{"formula": "tetragonal NiAu4", "sg": "I4/m, #87", "case": "(110) slab, 13.4 Å thick layer", "xc": "mBEEF", "remark": "doubtful: it includes the strain energy of another functional's geometry", "surface energy σ [J m-2]": 1.04}
{"formula": "cubic MgRuCoGe", "sg": "F-43m, #216", "case": "(110) slab, 6.3 Å thick layer", "xc": "DFT-PBEsol", "electronic density of states near the Fermi level (within about 0.2 eV) [states/eV per atom]": 1.104, "spin polarization around the Fermi energy [%]": -36.01, "max. atomic spin moment ms [Bohr magnetons]": 0.664}
{"formula": "tetragonal HfTa3Mn2Au18", "sg": "I4mm, #107", "xc": "N12", "total magnetic moment per atom [μ_B/atom]": 0.36}
{"formula": "monoclinic YLuGe2O7", "sg": "C2, #5", "xc": "DFT (LDA)", "computed bandgap energy [eV]": 3.78}
{"formula": "monoclinic CaY3Bi4", "sg": "P2/c, #13", "case": "(010) slab, 8.8 Å thick layer", "xc": "optB88-vdW", "electronic density of states near the Fermi level (within about 0.2 eV) [states/eV per atom]": 0.435}
{"formula": "hexagonal Mg6YAg4", "sg": "P-6m2, #187", "case": "substitutional Ca on the Mg site (4-fold site), site fraction 1/18", "xc": "SCAN", "electronic density of states near the Fermi level (within about 0.4 eV) [states/eV per atom]": 0.428}
{"formula": "cubic FePt6Cu", "sg": "Fm-3m, #225", "case": "neutral Fe-on-Cu antisite, supercell of 32 atoms", "xc": "DFT-PBEsol", "remark": "not the ground state", "electronic density of states near the Fermi level (within about 0.4 eV) [states/eV per atom]": 0.916, "spin polarization around the Fermi energy [%]": -19.42, "max. atomic spin moment ms [Bohr magnetons]": 3.283}
{"formula": "orthorhombic Ti2IrRh", "sg": "Cmcm, #63", "case": "(001) slab, 8.5 Å thick layer", "xc": "BEEF-vdW", "remark": "doubtful: it includes the strain energy of another functional's geometry", "surface energy σ [J m-2]": 2.12}
{"formula": "cubic MnHfF6", "sg": "Fm-3m, #225", "case": "substitutional Y on the Hf site, site fraction 1/4", "xc": "r2SCAN-L", "net spin magnetisation per cell [Bohr magnetons]": 19, "max. atomic spin moment ms [Bohr magnetons]": 4.634}
{"formula": "trigonal Zr3W3Al2C4", "sg": "P3m1, #156", "case": "neutral W-on-Zr antisite (site 3 of 3), relative to the pure elements, supercell of 48 atoms", "xc": "DFT-PBEsol", "defect formation enthalpy ΔHf [eV]": 2.48}
{"formula": "monoclinic Pt3S2Se2Te2", "sg": "Cm, #8", "case": "neutral S self-interstitial, relative to the pure elements, supercell of 36 atoms", "xc": "HSE06+D3(BJ)", "remark": "doubtful: it includes the strain energy of another functional's geometry", "defect formation enthalpy ΔHf [eV]": 1.07}
{"formula": "tetragonal Mg5Rh4In", "sg": "P4/mmm, #123", "case": "(110) slab, 4.4 Å thick layer", "xc": "HISS", "electronic density of states near the Fermi level (within about 0.2 eV) [states/eV per atom]": 0.459}
{"formula": "monoclinic ordered BiSbS0.5Te2.5", "sg": "P2/m, #10", "case": "2D sheet, 2-layer stack", "xc": "r2SCAN+rVV10", "IP [eV]": 5.13}
{"formula": "rhombohedral CoAg", "sg": "R-3m, #166", "case": "substitutional Ru on the Co site, site fraction 1/16", "xc": "BEEF-vdW", "electronic density of states near the Fermi level (within about 0.4 eV) [states/eV per atom]": 1.000, "spin polarization around the Fermi energy [%]": -69.49, "net spin magnetisation per cell [Bohr magnetons]": 26.49, "max. atomic spin moment ms [Bohr magnetons]": 1.768}
{"formula": "tetragonal ordered ZrTiGe0.5Si0.5", "sg": "P4mm, #99", "case": "substitutional In on the Si site, site fraction 1/4", "xc": "DFT-r2SCAN", "substitution energy E_sub [eV]": 2.12}
{"formula": "BaCu2Si", "sg": "P63/mmc", "xc": "DFT-PBEsol", "electronic density of states near the Fermi level (within about 0.2 eV) [states/eV per atom]": 0.394, "G_VRH [GPa]": 30.03, "Young's modulus (Voigt–Reuss–Hill average) [GPa]": 78.17, "C11 [GPa]": 161.7, "C12 [GPa]": 52.29, "C13 [GPa]": 19.65}
{"formula": "monoclinic Ba2N2At", "sg": "C2/c, #15", "xc": "DFT-HSE06", "remark": "doubtful: it includes the strain energy of another functional's geometry", "ΔHf [eV/atom]": -1.04}
{"formula": "orthorhombic Hf5TiPdSb", "sg": "Pmm2, #25", "xc": "DFT-r2SCAN", "bulk modulus [GPa]": 125}
{"formula": "trigonal calcium magnesium nitride", "sg": "P-3m1, #164", "case": "substitutional Se on the N site, site fraction 1/12", "xc": "PET-OMat-S (machine-learned potential)", "substitution energy E_sub [eV]": 0.50}
{"formula": "fergusonite yttrium orthotantalate", "sg": "C2/c, #15", "case": "substitutional Ca on the Ta site, site fraction 1/4", "xc": "mBJ", "net spin magnetisation per cell [Bohr magnetons]": 1, "max. atomic spin moment ms [Bohr magnetons]": 0.740}
{"formula": "Cd3SSeTe", "sg": "Imm2", "xc": "PBE0", "computed bandgap energy [eV]": 2.05}
{"formula": "USb", "sg": "Pm-3m", "case": "(110) surface, 13.0 Å film", "xc": "MGGAC", "electronic density of states near the Fermi level (within about 0.2 eV) [states/eV per atom]": 0.637, "spin polarization around the Fermi energy [%]": 69.03, "max. atomic spin moment ms [Bohr magnetons]": 2.910}
{"formula": "InGaAl2P2Sb2", "sg": "Cm", "xc": "DFT-PBEsol", "remark": "doubtful: the gap is so narrow that the bands may be crossed or inverted", "computed bandgap energy [eV]": 0.06}
{"formula": "AlB2-type scandium diboride", "sg": "P6/mmm, #191", "case": "substitutional Sr on the Sc site, x_Sr = 25%", "xc": "PBEsol+SOC", "electronic density of states near the Fermi level (within about 0.4 eV) [states/eV per atom]": 0.360}